DFT results

## GdTl₃(110) slab in Pm3̄m, GdTl-terminated, with 2 Tl beneath
DFT-r2SCAN results
work function: 3.4 eV

## triclinic CuWO₄(001) slab, O-terminated, with CuO beneath, from the bulk band edges
DFT-r2SCAN results
ionization potential: 6.9 eV

## Al2Si4O10(O2) in P-1, (001) surface, ending in 2 O over O, from the bulk band edges
DFT-HSE06 results
electron affinity: 2.8 eV

## Mg₆ZrO₈ in Fm3̄m, magnesium vacancy
r²SCAN with HSE06 band edges results
remark: The perfect crystal gains by a distortion that a defect or a carrier set off in another calculation, so it is probably unstable at 0 K, and these numbers are for the undistorted form
unpaired electrons (charge -1): 1
unpaired electrons (charge -2): 0.00

## C in Fd-3m, P on C's site
DFT-HSE06 results
zero phonon line (hole capture at charge 0): 4.69 eV
relaxation energy (hole capture at charge 0): 0.10 eV
mean phonon energy (hole capture at charge 0): 107 meV
lower bound on the Huang Rhys factor (hole capture at charge 0): 0.9
classical barrier to nonradiative capture (hole capture at charge 0): 54.06 eV
emission peak if radiative (hole capture at charge 0): 4.59 eV

## Ru₀.₅Co₀.₅Ga in Pm3̄m, chemically disordered alloy
DFT-r2SCAN results
mean sizes of spin moments in atomic spheres (Co): 0.69 μB

## Ba₄PtTi₂O₁₀ in Cmce, platinum on the titanium site, in the growth regime where the defect forms most readily
r²SCAN with HSE06 band edges results
formation energy with Fermi level in mid gap: 0.00 eV

## MgHg₂Se₃ in Imm2, magnesium on the mercury site, in the growth regime where the defect forms most readily
r²SCAN+rVV10 with HSE06 band edges results
formation energy with Fermi level in mid gap: -0.01 eV